1. YTaSiGe in Pmc21, 1 + 1 superlattice: r²SCAN density 8.390 g/cm³, mean distance to the nearest neighbour 2.620 Å, lattice constant a 3.843 Å, lattice constant b 5.413 Å, lattice constant c 7.051 Å, mean distance from Si to its 2 nearest neighbours 2.508 Å